Simulation summary

| Crystal | Case | Functional | Remark | Result |
|---|---|---|---|---|
| a-SiO₂ (4.1 OH/nm²) | reaction O-[C3H9Si]* + LaCp3 → O-La(C5H5)2* + [C3H9Si]C5H5 (LaCp3 = tris(cyclopentadienyl)lanthanum) at a full inhibitor layer of (dimethylamino)trimethylsilane (bound by SiMe3(NMe2) + H* → SiC3H9* + C2H7N; 2.8 per nm²), 1.45 nm² of surface per supercell | optB88-vdW//r2SCAN+rVV10 | not checked against measurements; one patch of a glass that a learned potential made; the slab has a lower form | final-state energy with products adsorbed, relative to reactants at infinite separation 0.46 eV; ΔE_rxn (separated reactants → separated products) 0.51 eV |
| bare tungsten(110) | reaction Mo(MeCp)(CO)2(NO) → Mo(MeCp)(CO)(NO)* + CO* (Mo(MeCp)(CO)2(NO) = dicarbonyl(methylcyclopentadienyl)(nitrosyl)molybdenum) at a full inhibitor layer of butanethiol (bound by BuSH → C4H9S* + ½ H2; 6.1 per nm²), in-plane cell area 1.48 nm², pressure of the gas 10 Pa | transition-state theory on rev-vdW-DF2//r2SCAN+rVV10 | not checked against measurements; from a constrained structure, not a true saddle; the final products' energy is unknown; the inhibitors move aside, over an unknown barrier; the top may be a constrained point on the way into the layer; with estimated vibrations | log10 of the net turnover frequency in s⁻¹ at 150 °C, neglecting competing reactions -65.8; log10 of the net turnover frequency in s⁻¹ at 250 °C, neglecting competing reactions -54.1; log10 of the net turnover frequency in s⁻¹ at 350 °C, neglecting competing reactions -46.2 |
| a-HfO₂ (6.7 OH/nm²) | reaction O-H* + HfCp(NMe2)3 → O-Hf(C5H5)(NMe2)2* + HNMe2 (HfCp(NMe2)3 = (cyclopentadienyl)tris(dimethylamido)hafnium) at a full inhibitor layer of 1-hexyne (bound by BuCCH + OH* → C6H9* + H2O; 5.0 per nm²), less one molecule per cell,, in-plane cell area 1.19 nm², pressure of the gas 10 Pa | transition-state theory on rev-vdW-DF2//r2SCAN+rVV10 | not checked against measurements; from a constrained structure, not a true saddle; one patch of a glass that a learned potential made; with estimated vibrations | activation energy for reaction out of the adsorbed state from the Arrhenius equation at 250 °C 3.68 eV; common logarithm of the forward reaction rate coefficient (per second, from the adsorbed state) at 250 °C -27.4; log10 of the probability of reaction per gas-surface collision at 250 °C -41.0 |
| TiN (100), bare | tricarbonyl(cycloheptatriene)molybdenum adsorbed on a full inhibitor layer of 3-hexyne (bound by hexyne → C6H9* + ½ H2; 2.8 per nm²), less one molecule per cell,, 1.78 nm² of surface per supercell | optB88-vdW//r2SCAN+rVV10 | not checked against measurements; its electronic state is in doubt | molecular adsorption energy (negative if bound) -1.29 eV |
| amorphous MoO₃ slab with a surface OH density of 4.1 per nm², modeling the native oxide on molybdenum | tricarbonyl(trimethylenemethane)ruthenium adsorbed on a full inhibitor layer of pyridine (bound by pyridine → C5H4N* + H*; 2.0 per nm²), 1.46 nm² of surface per supercell | r2SCAN+rVV10 | a structure isn't fully relaxed; one patch of a glass that a learned potential made | nearest-neighbour distance from the molecule's C to surface H 2.31 Å; height of the precursor Ru atom above the topmost heavy atom of the undisturbed layer 0.0 Å; net QTAIM (Bader) charge of the adsorbed species 0.01 e |
| hydroxylated monoclinic ZrO2(-111), with 4.5 bridging OH per nm², carrying the product of Mo(C6H6)2 → Mo(C6H6)* + C6H6 | reaction Mo(C6H6)* + H2 → Mo(H2)* + C6H6 (with the co-reactant's H-H bond parted), 1.33 nm² cell | r2SCAN+rVV10 | the precursor's own reaction is doubtful | d(Mo–H) of the new bond in the product 1.78 Å |
| bare Ru(0001) | reaction HfCl4 → HfCl3* + Cl* at a full inhibitor layer of p-toluidine (bound by toluidine → C7H8N* + ½ H2; 1.9 per nm²), 1.57 nm² cell | optB88-vdW//r2SCAN+rVV10 | not checked against measurements; the inhibitors move aside, over an unknown barrier | final-state energy with products adsorbed, relative to reactants at infinite separation -1.41 eV |
| bare copper(111) | reaction Co(CO)3(NO) → Co(CO)2(NO)* + CO* at a full inhibitor layer of butanethiol (bound by BuSH → C4H9S* + ½ H2; 6.1 per nm²), less one molecule per cell,, in-plane cell area 1.48 nm², pressure of the gas 10 Pa | transition-state theory on optB88-vdW//r2SCAN+rVV10 | not checked against measurements; from a constrained structure, not a true saddle; the inhibitors move aside, over an unknown barrier; the product can fall back, so it assumes a further step that takes 1 s; the top may be a constrained point on the way into the layer; with estimated vibrations | log10 of the net turnover frequency in s⁻¹ at 150 °C, neglecting competing reactions -22.3; log10 of the net turnover frequency in s⁻¹ at 250 °C, neglecting competing reactions -20.5; log10 of the net turnover frequency in s⁻¹ at 350 °C, neglecting competing reactions -19.3 |
| disordered RuO2 layer on Ru(0001), with 3.8 OH per nm² (a model of ruthenium's native oxide), carrying the product of O-H* + MoO2Br2 → O-MoO2Br* + HBr | H2 adsorbed, 1.57 nm² of surface per supercell | transition-state theory on r2SCAN+rVV10 | not checked against measurements; one patch of a glass that a learned potential made | Arrhenius E_a for molecular desorption at 250 °C 0.00 eV; log10 of the prefactor of molecular desorption in s⁻¹ at 250 °C 12.8; log10 k_des (k_des in s⁻¹) for desorption of the intact molecule at 150 °C 12.7; log10 k_des (k_des in s⁻¹) for desorption of the intact molecule at 250 °C 12.7; log10 k_des (k_des in s⁻¹) for desorption of the intact molecule at 350 °C 12.7; log10 k_des (k_des in s⁻¹) for desorption of the intact molecule at 450 °C 12.7 |
| amorphous Si3N4 with 4.3 NH2 and 4.3 NH per nm² | reaction N-H* + Hf(NMe2)4 → N-Hf(NMe2)3* + HNMe2 (Hf(NMe2)4 = tetrakis(dimethylamido)hafnium) at a full inhibitor layer of phenol (bound by phenol → C6H5O* + H*; 1.7 per nm²), less one molecule per cell,, 1.16 nm² cell | r2SCAN+rVV10 | one patch of a glass that a learned potential made; the slab has a lower form | shorter of the two H-N distances involved in the reaction at the transition state 1.24 Å; longer of the two reacting H-N distances at the TS 1.34 Å; shorter of the two Hf-N distances involved in the reaction at the transition state 2.27 Å; longer of the two reacting Hf-N distances at the TS 2.37 Å |
| Si(100)(2×1) saturated with one OH/H pair per dimer (all OH on one side of the row) | reaction Si-H* + MoCl5 → Si-Cl* + MoHCl4, in-plane cell area 1.18 nm², pressure of the gas 10 Pa | transition-state theory on optB88-vdW//r2SCAN+rVV10 | r2SCAN+rVV10 missed its lab check on sticking probabilities; a lower path may exist; a lower, reacted state exists; includes a surface proton's move; with estimated vibrations | log10 of the net turnover frequency in s⁻¹ at 150 °C, neglecting competing reactions -0.6; log10 of the net turnover frequency in s⁻¹ at 250 °C, neglecting competing reactions 2.3; log10 of the net turnover frequency in s⁻¹ at 350 °C, neglecting competing reactions 2.9; log10 of the net turnover frequency in s⁻¹ at 450 °C, neglecting competing reactions 2.5 |
| bare Pt(111) | reaction C5H7O2* + H2O → Hacac + OH* at a full inhibitor layer of acetylacetone (enol) (bound by Hacac → C5H7O2* + ½ H2; 2.4 per nm²), 1.67 nm² cell | rev-vdW-DF2//r2SCAN+rVV10 | r2SCAN+rVV10 missed its lab check on layers' densities and losses; a higher saddle may lie on the way | transition-state energy relative to the adsorbed state 1.44 eV; E_TS relative to the separated reactants 1.10 eV |
| OH-covered Cu₂O(100) (5.6 bridging OH per nm²), a model for native Cu oxide | bis(ethylcyclopentadienyl)ruthenium adsorbed on a full inhibitor layer of 3-hexyne (bound by hexyne + H* → C6H11*; 2.8 per nm²), less one molecule per cell,, 1.43 nm² of surface per supercell | transition-state theory on HSE06-D3(BJ)//r2SCAN+rVV10 | not checked against measurements; with estimated vibrations | Arrhenius E_a for molecular desorption at 250 °C 1.09 eV; log10 k_des (k_des in s⁻¹) for desorption of the intact molecule at 150 °C 5.2; log10 k_des (k_des in s⁻¹) for desorption of the intact molecule at 250 °C 7.7; log10 k_des (k_des in s⁻¹) for desorption of the intact molecule at 350 °C 9.4 |
| Si₀.₅Ge₀.₅(100):OH,H with OH on Si and H on Ge in each dimer, alternating sides along the row | reaction Ge-H* + MoO2Cl2 → Ge-MoO2Cl* + HCl, in-plane cell area 1.22 nm², pressure of the gas 10 Pa | transition-state theory on optB88-vdW//r2SCAN+rVV10 | r2SCAN+rVV10 missed its lab check on sticking probabilities; a lower path may exist; a lower, reacted state exists; one random arrangement of the alloy; with estimated vibrations | common logarithm of the forward reaction rate coefficient (per second, from the adsorbed state) at 250 °C 3.3 |
| clean a-Al₂O₃ surface | reaction Hf(OtBu)4 → Hf(OtBu)3* + OtBu* (Hf(OtBu)4 = tetrakis(tert-butoxo)hafnium), in-plane cell area 1.11 nm², pressure of the gas 10 Pa | transition-state theory on rev-vdW-DF2//r2SCAN+rVV10 | this method missed its lab check on sticking probabilities; an upper limit; crowded by its periodic images; no saddle was found; one patch of a glass that a learned potential made | log10 of the net turnover frequency in s⁻¹ at 150 °C, neglecting competing reactions 4.1; log10 of the net turnover frequency in s⁻¹ at 250 °C, neglecting competing reactions 4.0; log10 of the net turnover frequency in s⁻¹ at 350 °C, neglecting competing reactions 4.0; log10 of the net turnover frequency in s⁻¹ at 450 °C, neglecting competing reactions 4.0 |
| bare cubic-phase TaN(100) with a distortion | reaction MoO2Cl2 → MoOCl2* + O* at a full inhibitor layer of aniline (bound by aniline → C6H6N* + ½ H2; 3.9 per nm²), in-plane cell area 1.54 nm², pressure of the gas 10 Pa | transition-state theory on r2SCAN+rVV10 | not checked against measurements; from a constrained structure, not a true saddle; its electronic state is in doubt; other bonds change too; the adsorbed precursor is ionized, so this holds only at about one per cell; the ideal slab's distortion is peculiar to this cell; with estimated vibrations | activation energy for reaction out of the adsorbed state from the Arrhenius equation at 400 °C 0.34 eV; log10 of the prefactor of the reaction from the adsorbed state in s⁻¹ at 400 °C 9.9; common logarithm of the forward reaction rate coefficient (per second, from the adsorbed state) at 400 °C 7.3 |